amorphous oxide of In and Zn in the atomic ratio 1:2, O atom (neighbours Zn at 2.04 Å (which has 4 O), Zn at 2.09 Å (4 O), In at 2.11 Å (5 O), In at 2.15 Å (6 O)), quenched structure 3, no defects, broadening of 1 eV, energy axis shifted so the ZnO peak matches experiment; r2SCAN with half a core hole (remark: such values missed their lab check; a learned potential made the glass); onset of the O K-edge absorption (where the cross-section reaches 0.25 Mb): 531.40 eV; centroid of the O K-edge absorption (over 528 to 548 eV): 538.52 eV; peak energy of the O K-edge absorption (1st of 3 peaks): 534.6 eV; peak energy of the O K-edge absorption (2nd of 3 peaks): 538.2 eV; peak energy of the O K-edge absorption (3rd of 3 peaks): 540.5 eV
amorphous phase of In-Ga-Zn-O with 2:1:3 cation stoichiometry, O atom (of a hydroxyl; neighbours Zn at 2.01 Å (which has 5 O), Zn at 2.01 Å (4 O), Zn at 2.02 Å (4 O); H at 0.971 Å; 0.97 Å from the defect) at interstitial H (charge +1; as a hydroxyl; nearest metals Zn at 2.2 Å, Zn at 2.4 Å, Zn at 2.4 Å, Zn at 2.5 Å and Zn at 3.2 Å), broadening of 1 eV, energy axis shifted so the ZnO peak matches experiment; LAK with a full core hole on r2SCAN geometries (remark: such values missed their lab check; a learned potential made the glass; includes a lasting rearrangement of the glass); onset of the O K-edge absorption (where the cross-section reaches 0.25 Mb): 533.65 eV; centroid of the O K-edge absorption (over 528 to 548 eV): 539.79 eV; peak energy of the O K-edge absorption (1st of 2 peaks): 535.4 eV; peak energy of the O K-edge absorption (2nd of 2 peaks): 538.4 eV
amorphous phase of In-Ga-Zn-O with 5:1:3 cation stoichiometry, O atom (neighbours Zn at 1.91 Å (which has 4 O), In at 2.00 Å (4 O), In at 2.02 Å (5 O)), quenched structure 5, no defects, broadening of 1 eV, energy axis shifted so the ZnO peak matches experiment; r2SCAN with a full core hole (remark: such values missed their lab check; a learned potential made the glass); onset of the O K-edge absorption (where the cross-section reaches 0.25 Mb): 531.45 eV; centroid of the O K-edge absorption (over 528 to 548 eV): 538.52 eV; peak energy of the O K-edge absorption (1st of 3 peaks): 533.1 eV; peak energy of the O K-edge absorption (2nd of 3 peaks): 537.1 eV; peak energy of the O K-edge absorption (3rd of 3 peaks): 546.2 eV
amorphous oxide of Ga and Zn in the atomic ratio 1:1, O atom (neighbours Ga at 1.84 Å (which has 4 O), Zn at 1.99 Å (5 O), Zn at 2.05 Å (4 O), Zn at 2.11 Å (4 O)), quenched structure 7, no defects, broadening of 1 eV, energy axis shifted so the ZnO peak matches experiment; LAK with a full core hole on r2SCAN geometries (remark: such values missed their lab check; a learned potential made the glass); onset of the O K-edge absorption (where the cross-section reaches 0.25 Mb): 532.23 eV; centroid of the O K-edge absorption (over 528 to 548 eV): 538.69 eV; peak energy of the O K-edge absorption (1st of 3 peaks): 535.3 eV; peak energy of the O K-edge absorption (2nd of 3 peaks): 542.1 eV; peak energy of the O K-edge absorption (3rd of 3 peaks): 546.2 eV
amorphous oxide of Ga and Zn in the atomic ratio 1:2, O atom (of a hydroxyl; neighbours Ga at 1.87 Å (which has 4 O), Zn at 2.08 Å (4 O), Zn at 2.20 Å (4 O); H at 0.974 Å; 0.97 Å from the defect) at interstitial H (charge +1; as a hydroxyl; nearest metals Zn at 2.5 Å, Ga at 2.5 Å, Zn at 2.6 Å, Zn at 2.9 Å and Zn at 3.1 Å), broadening of 1 eV, energy axis shifted so the ZnO peak matches experiment; r2SCAN with a full core hole (remark: such values missed their lab check; a learned potential made the glass); onset of the O K-edge absorption (where the cross-section reaches 0.25 Mb): 534.17 eV; centroid of the O K-edge absorption (over 528 to 548 eV): 539.39 eV; peak energy of the O K-edge absorption (1st of 2 peaks): 536.8 eV; peak energy of the O K-edge absorption (2nd of 2 peaks): 539.3 eV
amorphous Ga-Zn oxide (Ga:Zn = 5:1), O atom (neighbours Ga at 1.80 Å (which has 4 O), Ga at 1.82 Å (4 O), Zn at 1.97 Å (5 O)), defect-free, quenched sample 7, 1 eV broadening, energy scale calibrated to ZnO's measured peak; LAK with a full core hole on r2SCAN geometries (remark: such values missed their lab check; a learned potential made the glass); onset of the O K-edge absorption (where the cross-section reaches 0.25 Mb): 532.50 eV; centroid of the O K-edge absorption (over 528 to 548 eV): 539.03 eV; peak energy of the O K-edge absorption (1st of 3 peaks): 535.9 eV; peak energy of the O K-edge absorption (2nd of 3 peaks): 537.9 eV; peak energy of the O K-edge absorption (3rd of 3 peaks): 542.9 eV
amorphous oxide of In and Ga in the atomic ratio 1:1, O atom (neighbours Ga at 1.85 Å (which has 4 O), In at 2.15 Å (5 O), In at 2.22 Å (6 O), In at 2.23 Å (5 O); 1.47 Å from the defect) at an O vacancy (charge +2; the missing O was bonded to 3 In and 1 Ga; nearest metals In at 2.0 Å, In at 2.1 Å, Ga at 2.3 Å, In at 2.5 Å and Ga at 3.3 Å), broadening of 1 eV, energy axis shifted so the ZnO peak matches experiment; r2SCAN with a full core hole (remark: such values missed their lab check; a learned potential made the glass); onset of the O K-edge absorption (where the cross-section reaches 0.25 Mb): 532.06 eV; centroid of the O K-edge absorption (over 528 to 548 eV): 538.81 eV; peak energy of the O K-edge absorption (1st of 3 peaks): 533.7 eV; peak energy of the O K-edge absorption (2nd of 3 peaks): 539.3 eV; peak energy of the O K-edge absorption (3rd of 3 peaks): 543.9 eV
amorphous Ga-Zn oxide (Ga:Zn = 1:5), O atom (of a hydroxyl; neighbours Ga at 1.84 Å (which has 4 O), Zn at 2.03 Å (4 O); H at 0.987 Å; 0.99 Å from the defect) at interstitial H (charge +1; as a hydroxyl; nearest metals Zn at 2.3 Å, Zn at 2.4 Å, Zn at 2.4 Å, Ga at 2.6 Å and Zn at 3.1 Å), 1 eV broadening, energy scale calibrated to ZnO's measured peak; LAK with a full core hole on r2SCAN geometries (remark: such values missed their lab check; a learned potential made the glass; includes a lasting rearrangement of the glass); onset of the O K-edge absorption (where the cross-section reaches 0.25 Mb): 533.85 eV; centroid of the O K-edge absorption (over 528 to 548 eV): 539.77 eV; peak energy of the O K-edge absorption (the only peak): 539.6 eV